HSE06 gives the lanthanum rhodium oxide LaRh$_{4}$O$_{8}$ in C2/m a magnitude of the largest Rh magnetic moment within atomic spheres of 0.22 μ_B and a magnitude of the largest O magnetic moment within atomic spheres of 0.14 μ_B. HSE06 predicts that monoclinic libethenite (copper hydroxyphosphate) has a magnitude of the largest Cu magnetic moment within atomic spheres of 0.79 μ_B. HSE06 gives the rubidium platinum oxide Rb$_{3}$PtO$_{2}$ in Pnnm a magnitude of the largest Pt magnetic moment within atomic spheres of 0.43 μ_B and a magnitude of the largest O magnetic moment within atomic spheres of 0.21 μ_B. HSE06 predicts that the cesium rubidium manganese fluoride CsRbMnF$_{5}$ in Pmmm has a magnitude of the largest Mn magnetic moment within atomic spheres of 3.29 μ_B.